[DFT (PBEsol)] Zr6Co4GeSi5 [Cm]: E_form = -0.92 eV atom⁻¹
[PBE+D3] GeSiO4 [Pc], (010) face, t_film = 15.3 Å: ionization energy = 6.79 eV